First-principles data

crystal & space group & case & functional & remark & electronic DOS in a window of about ±0.4 eV centered on the Fermi energy [states/eV per atom] \\
\hline
Sc$_2$TiSnN & P4/mmm & arsenic on the nitrogen site (As$_{N}$), 1 in every 6 substituted & HSE & - & 0.636 \\
YRh$_2$Ga$_2$ & Cmme & indium on the gallium site (In$_{Ga}$) (4-fold site), 1 in every 12 substituted & GGA-PBEsol & - & 0.501 \\
NbS & P3m1 & cobalt on the niobium site (Co$_{Nb}$), 1 in every 18 substituted & r²SCAN+rVV10 & - & 0.515 \\
Ni$_4$CuIn & F$\bar{4}$3m & - & optB88-vdW & not the ground state; doubtful & 0.977 \\
Ag$_{14}$SnGe & Amm2 & neutral oxygen interstitial defect (O$_{i}$), supercell of 32 atoms & r²SCAN & - & 0.279 \\
TiNb$_2$N$_3$ & P$\bar{6}$m2 & hydrogen on the nitrogen site (H$_{N}$) (site 2 of 3), dopant: H, 16.7% & GGA-PBEsol & - & 0.389 \\
Ti$_4$ZnAl$_{11}$ & P4mm & gallium on the aluminum site (Ga$_{Al}$) (site 6 of 7), dopant: Ga, 2.27% & r²SCAN & - & 0.332 \\
Pd$_2$CuSn & P4/mmm & - & vdW-DF3-opt1 & doubtful: the average over energy may be far from the value at the Fermi level itself, and can even change the other way & 0.413 \\